Relaxed structures from a DFT study of InCp adsorbed on bare Cu(111)

They can include metastable forms and reference structures, such as a clean host or a free molecule. Learned potentials proposed many of the starting structures, and made any amorphous part.

A slab (C5Cu64H5In), relaxed in r2SCAN+rVV10 with the first 32 atoms held:
75
Lattice="10.07 0 0 -5.035 8.7209 0 0 0 27" pbc="T T F"
Cu 0 1.454 5
Cu 2.518 1.454 5
Cu 5.035 1.454 5
Cu 7.553 1.454 5
Cu -1.259 3.634 5
Cu 1.259 3.634 5
Cu 3.776 3.634 5
Cu 6.294 3.634 5
Cu -2.518 5.814 5
Cu 0 5.814 5
Cu 2.518 5.814 5
Cu 5.035 5.814 5
Cu -3.776 7.994 5
Cu -1.259 7.994 5
Cu 1.259 7.994 5
Cu 3.776 7.994 5
Cu 1.259 0.727 7.056
Cu 3.776 0.727 7.056
Cu 6.294 0.727 7.056
Cu 8.811 0.727 7.056
Cu 0 2.907 7.056
Cu 2.518 2.907 7.056
Cu 5.035 2.907 7.056
Cu 7.553 2.907 7.056
Cu -1.259 5.087 7.056
Cu 1.259 5.087 7.056
Cu 3.776 5.087 7.056
Cu 6.294 5.087 7.056
Cu -2.518 7.267 7.056
Cu 0 7.267 7.056
Cu 2.518 7.267 7.056
Cu 5.035 7.267 7.056
Cu 2.482 0.02 9.097
Cu 5.003 0.019 9.091
Cu 7.51 0.019 9.107
Cu 10.032 0.021 9.1
Cu 1.221 2.199 9.098
Cu 3.741 2.199 9.104
Cu 6.258 2.201 9.106
Cu 8.774 2.199 9.097
Cu -0.038 4.38 9.095
Cu 2.48 4.382 9.107
Cu 4.999 4.381 9.104
Cu 7.517 4.381 9.107
Cu -1.293 6.561 9.087
Cu 1.223 6.565 9.088
Cu 3.739 6.562 9.107
Cu 6.26 6.561 9.106
Cu -0.046 1.479 11.137
Cu 2.468 1.484 11.135
Cu 4.991 1.487 11.145
Cu 7.511 1.484 11.142
Cu -1.306 3.65 11.137
Cu 1.216 3.651 11.135
Cu 3.734 3.66 11.139
Cu 6.249 3.662 11.142
Cu -2.562 5.839 11.147
Cu -0.043 5.808 11.105
Cu 2.478 5.836 11.147
Cu 4.992 5.839 11.14
Cu -3.828 8.023 11.134
Cu -1.324 8.035 11.114
Cu 1.231 8.031 11.145
Cu 3.735 8.021 11.14
In -0.083 7.247 13.281
H -2.793 5.454 14.348
C -1.944 5.964 14.782
H -0.398 4.365 14.852
C -0.68 5.39 15.041
H -2.705 8.041 15.04
C -1.897 7.331 15.135
C 0.169 6.401 15.56
C -0.592 7.618 15.62
H 1.183 6.272 15.907
H -0.253 8.557 16.03

A slab (C5Cu64H5In), relaxed in r2SCAN+rVV10 with the first 32 atoms held:
75
Lattice="10.07 0 0 -5.035 8.7209 0 0 0 27" pbc="T T F"
Cu 0 1.454 5
Cu 2.518 1.454 5
Cu 5.035 1.454 5
Cu 7.553 1.454 5
Cu -1.259 3.634 5
Cu 1.259 3.634 5
Cu 3.776 3.634 5
Cu 6.294 3.634 5
Cu -2.518 5.814 5
Cu 0 5.814 5
Cu 2.518 5.814 5
Cu 5.035 5.814 5
Cu -3.776 7.994 5
Cu -1.259 7.994 5
Cu 1.259 7.994 5
Cu 3.776 7.994 5
Cu 1.259 0.727 7.056
Cu 3.776 0.727 7.056
Cu 6.294 0.727 7.056
Cu 8.811 0.727 7.056
Cu 0 2.907 7.056
Cu 2.518 2.907 7.056
Cu 5.035 2.907 7.056
Cu 7.553 2.907 7.056
Cu -1.259 5.087 7.056
Cu 1.259 5.087 7.056
Cu 3.776 5.087 7.056
Cu 6.294 5.087 7.056
Cu -2.518 7.267 7.056
Cu 0 7.267 7.056
Cu 2.518 7.267 7.056
Cu 5.035 7.267 7.056
Cu 2.485 0.022 9.101
Cu 4.999 0.021 9.071
Cu 7.514 0.025 9.101
Cu 10.035 0.022 9.101
Cu 1.223 2.201 9.104
Cu 3.742 2.196 9.103
Cu 6.257 2.198 9.104
Cu 8.775 2.203 9.102
Cu -0.038 4.38 9.102
Cu 2.481 4.38 9.101
Cu 5 4.381 9.104
Cu 7.516 4.381 9.101
Cu -1.293 6.563 9.101
Cu 1.218 6.562 9.101
Cu 3.74 6.562 9.103
Cu 6.258 6.561 9.104
Cu -0.045 1.481 11.137
Cu 2.468 1.482 11.147
Cu 4.993 1.507 11.128
Cu 7.512 1.483 11.144
Cu -1.304 3.66 11.14
Cu 1.212 3.66 11.137
Cu 3.729 3.666 11.14
Cu 6.252 3.667 11.141
Cu -2.568 5.833 11.14
Cu -0.046 5.835 11.144
Cu 2.477 5.835 11.137
Cu 4.99 5.84 11.14
Cu -3.828 8.019 11.139
Cu -1.328 8.003 11.121
Cu 1.236 8.008 11.119
Cu 3.738 8.019 11.137
In 4.961 0.034 13.278
H 0.649 6.091 15.002
H 2.494 8.038 15.108
C 0.459 7.134 15.212
C 1.433 8.161 15.265
C -0.812 7.715 15.448
C 5.805 0.665 15.534
H -1.756 7.192 15.473
C 4.409 0.392 15.648
H 6.271 1.632 15.649
H 3.637 1.11 15.88
